| crystal | system | theory | distance from Cr to O (the nearest O) [Å] | stretching force constant between Cr and O (the nearest O) [eV/Å²] | distance from Cr to O (the 2nd nearest O) [Å] | stretching force constant between Cr and O (the 2nd nearest O) [eV/Å²] | distance from Cr to O (the 3rd nearest O) [Å] | stretching force constant between Cr and O (the 3rd nearest O) [eV/Å²] |
|---|---|---|---|---|---|---|---|---|
| monoclinic hafnium oxide | Cr-for-Hf substitution (Cr_Hf), charge -1, 3 unpaired electrons | DFT-PBEsol | 1.91 | 7.3 | 1.93 | 7.2 | 2.02 | 1.8 |